Calculated properties

| formula | symmetry | case | theory | remark | result |
|---|---|---|---|---|---|
| FrGaP | Immm | neutral gallium antisite on the phosphorus site (Ga_P), 30-atom simulation cell | HISS | - | electronic density of states near the Fermi level (within about 0.4 eV) 0.118 states/eV per atom |
| Sc3Ir2Co | Cmmm | (010) face, 6.7 Å thick film | r2SCAN+rVV10 | doubtful | net magnetic moment μ 0.1 Bohr magnetons per atom |